1. Ta$_2$Ni(101) deposited on Ag$_3$Sn(100): r2SCAN+rVV10 W$_{sep}$ 3.05 J m-2, shortest distance across the interface 2.60 Å, V$_{CPD}$ -0.15 eV
2. 2D heterostructure MgAl$_2$S$_4$/HfNBr: r2SCAN+rVV10 with HSE06 band edges conduction band lineup (top layer measured from the bottom layer) 1.098 eV
3. YAlO$_3$(001) deposited on TiN(100): r2SCAN+rVV10 (remark: this method missed its lab check) film's static dielectric constant along the surface normal 17.3
4. β-Ga$_2$O$_3$($\bar{2}$01) contacted by Au$_3$Zn: r2SCAN meta-GGA specific interfacial energy 0.92 J m-2
5. P-4m2 InGaSb2(001) [zincblende (100)] on F-43m InAs(100), fit 3: r2SCAN+rVV10 with HSE06 band edges (remark: not checked against measurements) valence band lineup (film measured from the substrate) 0.63 eV, conduction band lineup (film measured from the substrate) 0.45 eV
6. film of NbAs(101) on LuPO$_4$(100): r2SCAN+rVV10 with HSE06 band edges (remark: this method failed a lab check: a barrier's change between two metals on one substrate) Φ$_{Bn}$ 3.51 eV, Φ$_{Bp}$ 4.78 eV
7. zinc-blende BN(100) deposited on MgCN$_2$(01$\bar{1}$2): r2SCAN+rVV10 W$_{sep}$ 0.71 J m-2, shortest distance across the interface 1.57 Å, interface dipole potential 0.57 eV
8. β-(Al0.375Ga0.625)2O3/β-(Al0.625Ga0.375)2O3 heterojunction (substrate: β-(Al0.375Ga0.625)2O3($\bar{2}$01)): a dielectric-dependent hybrid + spin-orbit coupling conduction band lineup (second layer measured from the first layer) 0.477 eV, calculated band gap E$_g$ of the first layer 5.946 eV, calculated band gap E$_g$ of the second layer 6.578 eV
9. OsRu/amorphous HfSiO$_4$ interface: r2SCAN meta-GGA (remark: a learned potential made the glass; this method failed a lab check: effective work function on HfO₂) effective work function of the metal on the dielectric 4.661 eV
10. Sb$_2$Se$_3$(100)/ZnGa$_2$Te$_4$(100): r2SCAN+rVV10 with HSE06 band edges valence band lineup (film measured from the substrate) 0.48 eV, conduction band lineup (film measured from the substrate) 0.28 eV
11. P2/c ZnWO4(010) on P3221 SiO2(01-11): r2SCAN+rVV10 W$_{sep}$ 0.64 J m-2, shortest distance across the interface 1.66 Å, interface dipole potential -0.79 eV
12. film of Ac(111) on CdBr$_2$(0001) [4H polytype]: r2SCAN+rVV10 with HSE06 band edges (remark: this method failed a lab check: a barrier's change between two metals on one substrate) Φ$_{Bn}$ 0.56 eV, Φ$_{Bp}$ 3.33 eV